Computed values

Task: estimate the ωB97M-V/C-PCM//B3LYP-D4 with no outer waters result for the reaction [WO₂(H₂PO₄)(OH)(H₂O)₂] + H₃PO₄ ⇌ [WO(H₂PO₄)₂(OH)₂(H₂O)] + H₂O in aqueous solution (ligand, in any protonation state: phosphate) (remark: not checked against measurements, and ωB97M-V/SMD's mean absolute error on binding constants is 8.1 log units).
Answer: base-10 logarithm of the equilibrium constant at 25 °C 2.1

Task: estimate the PBE0-D3(BJ)/SMD//B3LYP-D4 with no outer waters result for the reaction [Ta(HPO₄)(OH)₃(H₂O)₂] + H₃PO₄ ⇌ [Ta(H₂PO₄)₂(OH)₃(H₂O)] + H₂O in aqueous solution (ligand, in any protonation state: phosphate) (remark: not checked against measurements, and ωB97M-V/SMD's mean absolute error on binding constants is 8.1 log units).
Answer: base-10 logarithm of the equilibrium constant at 25 °C 9.1

Q: What does r2SCAN-D4/SMD//B3LYP-D4 with 12 explicit outer waters give for the addition of neutral C₃H₄O₄ to [Ge(OH)₄] yielding [Ge(C₃H₃O₄)(OH)₃(H₂O)] in aqueous medium (ligand, in any protonation state: malonate) (remark: not checked against measurements, and ωB97M-V/SMD's mean absolute error on binding constants is 1.8 log units)?
A: The base-10 logarithm of the equilibrium constant at 25 °C is -0.5.

Q: What does r2SCAN-D4/SMD//B3LYP-D4 with 12 explicit outer waters give for the reaction [Zr(OH)₄(H₂O)₂] + C₂H₈O₇P₂ ⇌ [Zr(C₂H₅O₇P₂)(OH)(H₂O)₄] + H₂O in aqueous solution (ligand, in any protonation state: 1-hydroxyethane-1,1-diphosphonate) (remark: not checked against measurements, and ωB97M-V/SMD's mean absolute error on binding constants is 1.8 log units)?
A: The base-10 logarithm of the equilibrium constant at 25 °C is 12.7.

Task: estimate the ωB97M-V/SMD//B3LYP-D4 with 12 explicit outer waters result for the reaction of [WO₂F₃(H₂O)]⁻ with HF in water to give [WOF₄(OH)]⁻ and H₂O (remark: not checked against measurements, and ωB97M-V/SMD's mean absolute error on binding constants is 1.8 log units).
Answer: base-10 logarithm of the equilibrium constant at 25 °C -2.1 and standard free energy of reaction (ΔG°_r, 25 °C) 11.7 kJ mol⁻¹

Q: What does ωB97M-V/C-PCM//B3LYP-D4 with no outer waters give for the aqueous equilibrium [WO2(O2)(OH)]⁻ + H2O2 ⇌ [WO(O2)2(OH)(H2O)]⁻ (ligand, in any protonation state: peroxide) (remark: not checked against measurements, and ωB97M-V/SMD's mean absolute error on binding constants is 8.1 log units)?
A: The base-10 logarithm of the equilibrium constant at 25 °C is 6.7.

Q: What does DLPNO-CCSD(T)/CBS//B3LYP-D4 plus ωB97M-V/SMD solvation with no outer waters and a literature proton hydration energy give for [Zr(OH)₄(H₂O)₂](aq) + NCS⁻(aq) + H⁺(aq) ⇌ [Zr(NCS)(OH)₃(H₂O)₂](aq) + H₂O (ligand, in any protonation state: thiocyanate) (remark: not checked against measurements, and ωB97M-V/SMD's mean absolute error on binding constants is 8.1 log units)?
A: The base-10 logarithm of the equilibrium constant at 25 °C is 9.4.

Task: estimate the r2SCAN-D4/SMD//B3LYP-D4 with no outer waters result for ligand exchange between [TiF₅(OH)]²⁻ and HF in water (yielding [TiF₆]²⁻ + H₂O) (remark: not checked against measurements, and ωB97M-V/SMD's mean absolute error on binding constants is 8.1 log units).
Answer: base-10 logarithm of the equilibrium constant at 25 °C 11.5

Task: estimate the PBE0-D3(BJ)/SMD//B3LYP-D4 with 12 explicit outer waters result for the reaction of [TeOF(OH)₄]⁻ with HF in water to give [TeOF₂(OH)₃]⁻ and H₂O (remark: not checked against measurements, and ωB97M-V/SMD's mean absolute error on binding constants is 1.8 log units).
Answer: base-10 logarithm of the equilibrium constant at 25 °C -2.0

Task: estimate the ωB97M-V/C-PCM//B3LYP-D4 with no outer waters result for the aqueous equilibrium [MoOF4(H2O)] + HF ⇌ [MoOF4(HF)] + H2O (remark: not checked against measurements, and ωB97M-V/SMD's mean absolute error on binding constants is 8.1 log units).
Answer: base-10 logarithm of the equilibrium constant at 25 °C -7.5

Task: estimate the ωB97M-V/C-PCM//B3LYP-D4 with no outer waters result for ligand exchange between [WO₂F₂(OH)₂]²⁻ and HF in water (yielding [WO₂F₃(OH)]²⁻ + H₂O) (remark: not checked against measurements, and ωB97M-V/SMD's mean absolute error on binding constants is 8.1 log units).
Answer: base-10 logarithm of the equilibrium constant at 25 °C 9.5

Q: What does ωB97M-V/C-PCM//B3LYP-D4 with no outer waters give for the reaction of [VO(O₂)₂(H₂O)]⁻ with H₂O₂ in water to give [VO(H₂O₂)(O₂)₂]⁻ and H₂O (ligand, in any protonation state: peroxide) (remark: not checked against measurements, and ωB97M-V/SMD's mean absolute error on binding constants is 8.1 log units)?
A: The base-10 logarithm of the equilibrium constant at 25 °C is -3.3.

Task: estimate the ωB97M-V/SMD//B3LYP-D4 with no outer waters result for the reaction [Hf(H₃SiO₄)(OH)₃(H₂O)₂] + H₄SiO₄ ⇌ [Hf(H₃SiO₄)₂(OH)₂(H₂O)₂] + H₂O in aqueous solution (ligand, in any protonation state: silicate) (remark: not checked against measurements, and ωB97M-V/SMD's mean absolute error on binding constants is 8.1 log units).
Answer: base-10 logarithm of the equilibrium constant at 25 °C 4.7 and standard free energy of reaction (ΔG°_r, 25 °C) -27.1 kJ mol⁻¹

Task: estimate the PBE0-D3(BJ)/SMD//B3LYP-D4 with no outer waters result for the aqueous equilibrium [Hf(OH)4(H2O)2] + H4SiO4 ⇌ [Hf(H3SiO4)(OH)3(H2O)2] + H2O (ligand, in any protonation state: silicate) (remark: not checked against measurements, and ωB97M-V/SMD's mean absolute error on binding constants is 8.1 log units).
Answer: base-10 logarithm of the equilibrium constant at 25 °C 4.4

Task: estimate the ωB97M-V/SMD//B3LYP-D4 with no outer waters result for the reaction [RuO(OH)₄] + HF ⇌ [RuO₂F(OH)(H₂O)] + H₂O in aqueous solution (remark: not checked against measurements, and ωB97M-V/SMD's mean absolute error on binding constants is 8.1 log units).
Answer: base-10 logarithm of the equilibrium constant at 25 °C -1.4 and standard free energy of reaction (ΔG°_r, 25 °C) 8.1 kJ mol⁻¹

Task: estimate the ωB97M-V/C-PCM//B3LYP-D4 with no outer waters result for the reaction [Hf(OH)₄(H₂O)₂] + NH₂OH ⇌ [Hf(NH₂O)(OH)₃(H₂O)₂] + H₂O in aqueous solution (ligand, in any protonation state: hydroxylamine) (remark: not checked against measurements, and ωB97M-V/SMD's mean absolute error on binding constants is 8.1 log units).
Answer: base-10 logarithm of the equilibrium constant at 25 °C 1.9

Q: What does DLPNO-CCSD(T)/CBS//B3LYP-D4 plus ωB97M-V/SMD solvation with no outer waters give for the reaction [SnF(OH)₃(H₂O)₂] + HF ⇌ [SnF₂(OH)₂(H₂O)₂] + H₂O in aqueous solution (remark: not checked against measurements, and ωB97M-V/SMD's mean absolute error on binding constants is 8.1 log units)?
A: The base-10 logarithm of the equilibrium constant at 25 °C is 6.5.

Task: estimate the DLPNO-CCSD(T)/CBS//B3LYP-D4 plus ωB97M-V/SMD solvation with no outer waters result for the reaction [SnF₃(OH)(H₂O)₂] + HF ⇌ [SnF₄(H₂O)₂] + H₂O in aqueous solution (remark: not checked against measurements, and ωB97M-V/SMD's mean absolute error on binding constants is 8.1 log units).
Answer: base-10 logarithm of the equilibrium constant at 25 °C 5.5

Task: estimate the ωB97M-V/C-PCM//B3LYP-D4 with no outer waters result for the addition of neutral HF to [RuOF₄(HF)] yielding [RuF₆(H₂O)] in aqueous medium (remark: not checked against measurements, and ωB97M-V/SMD's mean absolute error on binding constants is 8.1 log units).
Answer: base-10 logarithm of the equilibrium constant at 25 °C -27.7

Task: estimate the r2SCAN-D4/SMD//B3LYP-D4 with 12 explicit outer waters result for the aqueous equilibrium [Si(OH)4] + C9H7NO ⇌ [Si(C9H6NO)(OH)3] + H2O (ligand, in any protonation state: 8-hydroxyquinolinate) (remark: not checked against measurements, and ωB97M-V/SMD's mean absolute error on binding constants is 1.8 log units).
Answer: base-10 logarithm of the equilibrium constant at 25 °C -3.2

Q: What does DLPNO-CCSD(T)/CBS//B3LYP-D4 plus ωB97M-V/SMD solvation with no outer waters give for the aqueous equilibrium [TiO(OH)4]²⁻ + C2H2O4 ⇌ [TiO(C2O4)(OH)2]²⁻ + 2 H2O (ligand, in any protonation state: oxalate) (remark: not checked against measurements, and ωB97M-V/SMD's mean absolute error on binding constants is 8.1 log units)?
A: The base-10 logarithm of the equilibrium constant at 25 °C is 28.1.

Q: What does PBE0-D3(BJ)/SMD//B3LYP-D4 with no outer waters and a literature proton hydration energy give for the ligand exchange [HfCl₃(OH)(H₂O)₂] + Cl⁻ + H⁺ ⇌ [HfCl₄(H₂O)₂] + H₂O in water (remark: not checked against measurements, and ωB97M-V/SMD's mean absolute error on binding constants is 8.1 log units)?
A: The base-10 logarithm of the equilibrium constant at 25 °C is 6.0.

Task: estimate the r2SCAN-D4/SMD//B3LYP-D4 with 12 explicit outer waters result for the aqueous equilibrium [SiO(OH)3]⁻ + C2H5NO2 ⇌ [Si(C2H3NO2)(OH)3]⁻ + H2O (ligand, in any protonation state: acetohydroxamate) (remark: not checked against measurements, and ωB97M-V/SMD's mean absolute error on binding constants is 1.8 log units).
Answer: base-10 logarithm of the equilibrium constant at 25 °C -1.5

Task: estimate the PBE0-D3(BJ)/SMD//B3LYP-D4 with no outer waters result for the reaction [Zr(OH)₄(H₂O)₂] + C₃H₄O₄ ⇌ [Zr(C₃H₂O₄)(OH)₂(H₂O)₃] + H₂O in aqueous solution (ligand, in any protonation state: malonate) (remark: not checked against measurements, and ωB97M-V/SMD's mean absolute error on binding constants is 8.1 log units).
Answer: base-10 logarithm of the equilibrium constant at 25 °C 8.8